Calculated properties

formula & symmetry & system & theory & remark & result \\
\hline
zincblende gallium arsenide & F-43m & Mg–Te complex (MgGa–TeAs), charge 0, atom: As with 3 Ga at 2.42 to 2.43 Å and 1 Mg at 2.51 Å, 2.5 Å from the defect & PBEsol ΔSCF on r2SCAN geometries & such values missed their lab check; one k-point can split like atoms by about 0.3 eV & core-level As 3d binding-energy shift (relative to the perfect crystal) -0.40 eV \\
Al$_2$O$_3$/In$_{0.5}$Ga$_{0.5}$As(001) with the substrate ending in a cation plane & - & As atom (bonded to 1 Ga at 2.52 Å and 2 In at 2.59 to 2.63 Å; 2.7 Å from the defect's centre; 1.9 Å into the In0.5Ga0.5As from the interface) at a Ga dangling bond (backed by two As and one O) with Si in place of the Ga (charge 0; 0.2 Å into the In0.5Ga0.5As from the interface) in a stack & PBEsol ΔSCF on HSE06 geometries & atoms' shifts narrowly missed their lab check; one small model of the interface; the alloy is an ordered stand-in & core-level As 3d binding-energy shift (relative to the same atom without the defect) -0.08 eV; initial-state part of the As 3d shift (relative to the same atom without the defect) 0.00 eV; final-state (screening) part of the As 3d shift (relative to the same atom without the defect) -0.08 eV \\
zincblende cadmium telluride & - & As–H complex (As$_\text{Te}$–H$_\text{i}$), charge 0, atom: As with 1 H at 1.54 Å and 3 Cd at 2.62 Å, part of the defect & HSE06 ΔSCF on r2SCAN geometries & such values missed their lab check & core-level As 3d binding-energy shift (relative to As on Te's site at charge -1) 1.12 eV \\
zinc-blende AlAs & F-43m & Be on Al's site next to a vacancy of As, charge 0, atom: As with 1 Be at 2.22 Å and 3 Al at 2.45 to 2.46 Å, 2.2 Å from the defect & r2SCAN ΔSCF & such values missed their lab check; one k-point can split like atoms by about 0.3 eV & core-level As 3d binding-energy shift (relative to the perfect crystal) -0.13 eV; initial-state part of the As 3d shift (relative to the perfect crystal) -0.16 eV; final-state (screening) part of the As 3d shift (relative to the perfect crystal) 0.03 eV \\
CuAu-I ordered In$_{0.5}$Ga$_{0.5}$As & - & Pt substituting for Ga (PtGa), In and Ga in alternate (001) planes (the real alloy is mostly random), charge -1, atom: As with 1 Ga at 2.43 Å, 1 Pt at 2.43 Å and 2 In at 2.64 Å, 2.4 Å from the defect & HSE06 ΔSCF on r2SCAN geometries & such values missed their lab check; one k-point can split like atoms by about 0.3 eV & core-level As 3d binding-energy shift (relative to the perfect crystal) -0.31 eV \\
cubic BAs & F-43m & As on B's site next to Si on B's site, charge -1, atom: As with 4 As at 2.38 to 2.72 Å and 1 Si at 2.52 Å, part of the defect & r2SCAN ΔSCF & such values missed their lab check; one k-point can split like atoms by about 0.3 eV & core-level As 3d binding-energy shift (relative to the perfect crystal) -1.42 eV; initial-state part of the As 3d shift (relative to the perfect crystal) -0.91 eV; final-state (screening) part of the As 3d shift (relative to the perfect crystal) -0.51 eV \\